Sb2 Te3 in Immm, (010) surface, slab thickness = 6.3 Å by PBEsol → mean distance to the nearest neighbour 2.846 Å, distance between the film's outermost nuclei 3.586 Å, shortest distance between two atoms 2.746 Å
Ru, (10-10)-oriented film, roughly 12 Å in thickness, outermost Ru sites occupied by Co by PBE → mean distance to the nearest neighbour 2.596 Å, height between the outermost atoms 9.732 Å, distance from a replaced site to the nearest atom of the rest of the film 2.530 Å
Mg1 O4 Sn3 in Pmm2, two-dimensional crystal, 2L by r²SCAN+D3(BJ) → mean distance to the nearest neighbour 2.087 Å, height between the outermost atoms 7.166 Å, mean spacing of the layers 4.878 Å
Pd1 Se2 in Pa-3, (010) surface, slab thickness = 6.3 Å by PBEsol → mean distance to the nearest neighbour 2.463 Å, distance between the film's outermost nuclei 4.628 Å, shortest distance between two atoms 2.436 Å
Cu1 O2 Sn1 in P4mm, two-dimensional crystal, 1-layer-thick film by rev-vdW-DF2 → mean distance to the nearest neighbour 2.018 Å, height between the outermost atoms 1.558 Å, lattice constant a 3.812 Å
ordered In0.5Al0.5N in P3m1, (11-20) surface, slab thickness = 6.6 Å by PBEsol → mean distance to the nearest neighbour 1.902 Å, distance between the film's outermost nuclei 5.300 Å, shortest distance between two atoms 1.809 Å
C54 TiSi2, (001) surface, slab thickness = 10.6 Å by PBEsol → mean distance to the nearest neighbour 2.511 Å, distance between the film's outermost nuclei 8.517 Å, shortest distance between two atoms 2.488 Å
Al1 As2 B1 in R3m, (11-20) surface, slab thickness = 7.4 Å by PBE → mean distance to the nearest neighbour 2.166 Å, distance between the film's outermost nuclei 6.583 Å, shortest distance between two atoms 2.062 Å
C1 Co2 in Pnnm, (001) surface, slab thickness = 5.7 Å by LDA → mean distance to the nearest neighbour 1.821 Å, distance between the film's outermost nuclei 4.234 Å, shortest distance between two atoms 1.797 Å
ScNi2Si2 in I4/mmm, (100) surface, 7.6 Å film by PBE → mean distance to the nearest neighbour 2.355 Å, distance between the film's outermost nuclei 6.094 Å, shortest distance between two atoms 2.229 Å
Al1 Ga1 In1 P3 in P3m1, (11-20) surface, slab thickness = 7.9 Å by PBEsol → mean distance to the nearest neighbour 2.365 Å, distance between the film's outermost nuclei 6.776 Å, shortest distance between two atoms 2.325 Å
orthorhombic NiGe in Pnma, (001) surface, 11.5 Å film by PBEsol → mean distance to the nearest neighbour 2.329 Å, distance between the film's outermost nuclei 10.28 Å, shortest distance between two atoms 2.314 Å
ordered Ga0.8Al0.2As in Imm2, (100) surface, slab thickness = 6.0 Å by r2SCAN → mean distance to the nearest neighbour 2.439 Å, distance between the film's outermost nuclei 4.477 Å, shortest distance between two atoms 2.424 Å
Al2 As3 Ga1 In1 Sb1 in Cm, (010) surface, slab thickness = 10.4 Å by r2SCAN → mean distance to the nearest neighbour 2.490 Å, distance between the film's outermost nuclei 9.057 Å, shortest distance between two atoms 2.415 Å
Cl2 Fe1 in P42/mnm, (100) surface, slab thickness = 14.9 Å by PBE (remark: not the ground state) → mean distance to the nearest neighbour 2.412 Å, distance between the film's outermost nuclei 14.37 Å, shortest distance between two atoms 2.356 Å
Mo1 Si6 W2 in Immm, (001) surface, slab thickness = 14.5 Å by PBE → mean distance to the nearest neighbour 2.586 Å, distance between the film's outermost nuclei 12.84 Å, shortest distance between two atoms 2.531 Å
Li in Fm-3m, (001) surface, slab thickness = 17.2 Å by PBEsol → mean distance to the nearest neighbour 3.039 Å, distance between the film's outermost nuclei 15.12 Å, shortest distance between two atoms 3.028 Å
Cd1 Mg2 S4 Zn1 in P3m1, (11-20) surface, slab thickness = 6.0 Å by PBE → mean distance to the nearest neighbour 2.383 Å, distance between the film's outermost nuclei 4.546 Å, shortest distance between two atoms 2.260 Å
1T-TiSSe in P3m1, sheet, 1 layer by rVV10 → mean distance to the nearest neighbour 2.485 Å, height between the outermost atoms 2.981 Å, lattice constant a 3.503 Å
CsCl-type CsAu, (110) surface, slab thickness = 9.3 Å by PBE → mean distance to the nearest neighbour 3.740 Å, distance between the film's outermost nuclei 6.116 Å, shortest distance between two atoms 3.722 Å
Al4 Ge1 O8 in C2/m, (001) surface, slab thickness = 22.7 Å by PBEsol → mean distance to the nearest neighbour 1.801 Å, distance between the film's outermost nuclei 21.99 Å, shortest distance between two atoms 1.725 Å
wurtzite CdS in P63mc, (11-20) surface, 10.3 Å film by r2SCAN → mean distance to the nearest neighbour 2.498 Å, distance between the film's outermost nuclei 8.582 Å, shortest distance between two atoms 2.449 Å
Pb1 S2 Sn1 in R-3m, (10-10) surface, slab thickness = 4.8 Å by PBEsol → mean distance to the nearest neighbour 2.612 Å, distance between the film's outermost nuclei 4.045 Å, shortest distance between two atoms 2.559 Å
HfZrC2 in P4/nmm, (100) surface, 6.6 Å film by PBEsol → mean distance to the nearest neighbour 2.168 Å, distance between the film's outermost nuclei 4.720 Å, shortest distance between two atoms 2.150 Å
Bi1 In2 Sb1 in P4mm, two-dimensional crystal, 2L by PBE+D3(BJ) → mean distance to the nearest neighbour 3.046 Å, height between the outermost atoms 28.09 Å, mean spacing of the layers 14.66 Å
In3GaTe4 in Pm, sheet, 2 layers by r²SCAN+D3(BJ) → mean distance to the nearest neighbour 2.727 Å, height between the outermost atoms 14.36 Å, mean spacing of the layers 8.831 Å
FeB-type TiSi in Pnma, (100) surface, slab thickness = 6.5 Å by PBE → mean distance to the nearest neighbour 2.447 Å, distance between the film's outermost nuclei 4.848 Å, shortest distance between two atoms 2.380 Å
Mo5 W2 in C2/m, (100) surface, slab thickness = 14.0 Å by PBEsol → mean distance to the nearest neighbour 2.608 Å, distance between the film's outermost nuclei 12.82 Å, shortest distance between two atoms 2.447 Å
Ga1 Ti2 in P63/mmc, (10-10) surface, slab thickness = 15.5 Å by PBEsol → mean distance to the nearest neighbour 2.592 Å, distance between the film's outermost nuclei 14.23 Å, shortest distance between two atoms 2.548 Å
Fe1 Sb2 in Pnnm, (001) surface, slab thickness = 6.6 Å by PBE → mean distance to the nearest neighbour 2.507 Å, distance between the film's outermost nuclei 4.765 Å, shortest distance between two atoms 2.499 Å
face-centered tetragonal In, (001) surface, slab thickness = 11.3 Å by r2SCAN → mean distance to the nearest neighbour 3.326 Å, distance between the film's outermost nuclei 9.241 Å
Fe1 Rb1 S2 in C2/c, (001) surface, slab thickness = 7.2 Å by PBEsol → mean distance to the nearest neighbour 2.404 Å, distance between the film's outermost nuclei 6.747 Å, shortest distance between two atoms 2.061 Å